Task: estimate the ωB97X-D3(BJ) result for the insertion channel of the gas-phase SiHCl + ScBr$_{3}$ reaction leading to Sc(SiHBrCl)Br$_{2}$ (remark: a species has a lower isomer; the bond is only partly broken in the product).
Answer: Sc-Br distance (broken bond, in the product) 2.59 Å, Sc-Br Mayer bond order (broken bond, in the product) 0.60, Sc-Si distance (new bond in the product) 2.62 Å, Sc-Si Mayer bond order (new bond in the product) 0.73, Si-Br distance (new bond in the product) 2.44 Å and Si-Br Mayer bond order (new bond in the product) 0.71